Calculations on one impact of a neutral 25 eV He atom on monoclinic HfO2(-111) after fluorination to a coverage of 18.3 F/nm² (perpendicular incidence, target point 0.1 Å from the highest Hf, line 0.54 Å from F lying 1.8 Å above the top and 0.10 Å from Hf lying at the top, substrate at 0 K) with r2SCAN molecular dynamics (remark: one trajectory, not a mean) yield a max. recoil energy (target F atoms) of 6.14 eV.

With r2SCAN molecular dynamics, we obtain for one impact of a neutral 25 eV Ar atom on rearranged form of amorphous Al2O3 with F (incident along the normal, on a line that passes 0.41 Å from Al 1.6 Å below the top and 1.94 Å from O 0.8 Å below the top, slab at 0 K) (remark: one trajectory, not a mean; a learned potential made the glass) a max. recoil energy (target F atoms) of 1.99 eV.